Calculated properties

Formula & System & Functional & Remark & Result \\
\hline
the aqueous cleavage of the Si-Si bond of SiH2(OH)-SiH3 (a cluster model of silicon) by HF2⁻ with NH4⁺ & 3 further explicit waters, etchant at 1 mol/L, its parts already together, associative path & ωB97M-V/SMD//B3LYP-D4 & this method missed its lab check & Gibbs energy ΔG of the post-reactive complex relative to the reactants at infinite separation (25 °C) -112.4 kJ mol⁻¹ \\
Ge(100)-(2×1), with one H on each dimer atom, after adsorbing 1.6 HF per nm² & 1.28 nm² cell & r²SCAN+rVV10 & a rebuilt layer, which a real surface needn't reach; from a provisional projection & mean ICOHP in the starting surface of the germanium–germanium back bonds that remain intact, surface Ge subsequently bonded to 1 added H -5.22 eV; mean ICOHP of the intact Ge–Ge back bonds after modification, for surface Ge bonded to 1 added H -5.28 eV \\